Computed values

r²SCAN+rVV10 gives In_i in tetragonal ordered InAs0.5P0.5 (P-4m2) a relaxation volume of one In interstitial of 33.5 Å³ and a total magnetic moment of the cell with one extra In atom relative to the pristine cell of 0.00 Bohr magnetons.